* WMoS2Te2 (Cm), sheet, 2 layers: r2SCAN+rVV10 ionization potential (IP) 5.18 eV
* (010) PtNiSi2 surface (Pmc21, orthorhombic), 5.7 Å thick: LDA avg. NN distance rNN 2.277 angstrom, film thickness (nucleus to nucleus) 4.439 angstrom, minimum distance between any two atoms 2.251 angstrom